Simulation summary

Ru adatom on a free-standing 1H-WS2 monolayer containing a single top-layer S vacancy, landing site when arriving from above
functional: r2SCAN+rVV10
remark: this method missed its lab check
Δz from the sheet mid-plane (positive upward): 1.94 Å

Co (Fm-3m), vanadium (V, which isn't a vacancy) on Co's site
functional: RPBE
remark: this method missed its lab check
hydrostatic strain-induced shift in formation energy at ΔV/V = -1.5%: 21 meV
hydrostatic strain-induced shift in formation energy at ΔV/V = +1.5%: -21 meV
ΔEf at -2% biaxial strain in the (111) plane: 42 meV
ΔEf at +2% biaxial strain in the (111) plane: -37 meV
strain-induced shift in formation energy, uniaxial stress along [100], ε = -1%: 4 meV
strain-induced shift in formation energy, uniaxial stress along [100], ε = +1%: -4 meV

β-Ga2O3 (C2/m) with substitutional Lu_Ga at a concentration of 3.2×10²¹ cm⁻³ (8.33% of Ga sites), neutral dopant in a periodic supercell, site coordinated by 6 O, undoped r2SCAN lattice parameters, without SOC
functional: TASK on r2SCAN geometries
remark: not checked against measurements
relative conduction band velocity at EF assuming one electron per dopant (doped over undoped, with the dopant-array band-folding correction): 0.99
unfolded conduction band (CB) weight at the Fermi level for an electron density equal to the dopant density: 92 %
Lu-derived fraction of the conduction band (CB) at the nominal Fermi level for one electron per impurity: 1.6 %
CB weight on replaced host atom (undoped, at EF for n = N_dopant): 4.1 %

elementary step BF(ads) + H(ads) → HF(ads) + B(ads) on Mo(111)
functional: optB88-vdW//rev-vdW-DF2
remark: the same calculation in rev-vdW-DF2 missed its lab check; only an estimate, as no saddle converged
activation energy relative to the separately adsorbed reactants: 1.61 eV

hydroxylated m-HfO2 (001) surface, bridging OH density 7.6 nm⁻², following replacement of 5.7 OH nm⁻² by Br, 1.05 nm² slab cell
functional: rev-vdW-DF2//r2SCAN+rVV10
ΔE_vac vs. the unmodified surface (referenced to the potential deep in the slab): 1.36 eV

an isolated pair of neutral S and Pt atoms, lowest electronic state found, classical scattering by the repulsive part of the potential, S striking Pt at rest, by laboratory energy
functional: scalar-relativistic r2SCAN
remark: not checked against measurements
nuclear stopping cross section at 116 eV: 112 eV Å²
nuclear stopping cross section at 349 eV: 217 eV Å²
nuclear stopping cross section at 1164 eV: 393 eV Å²
nuclear stopping cross section at 3493 eV: 603 eV Å²

a-Al2O3 (7.2 OH/nm²), reaction [C6H4N3]* + MoCl5 → Cl* + [C6H4N3]MoCl4 at a full inhibitor layer of benzotriazole (bound by benzotriazole + OH* → C6H4N3* + H2O; 3.6 per nm²), 1.11 nm² supercell, gas pressure 10 Pa
functional: transition-state theory on r2SCAN+rVV10
remark: not checked against measurements; from a constrained structure, not a true saddle; one patch of a glass that a learned potential made; the slab has a lower form; with estimated vibrations
log10(r_net / s⁻¹) per site at 250 °C, competing reactions neglected: -19.8
log10(r_net / s⁻¹) per site at 400 °C, competing reactions neglected: -15.9
log10(r_net / s⁻¹) per site at 550 °C, competing reactions neglected: -13.4

gas-phase dissociation SnCl3(NHtBu) → SnCl2(NHtBu) + Cl
functional: ωB97M-V//ωB97X-D3(BJ)
remark: not checked against measurements
D_0: 3.61 eV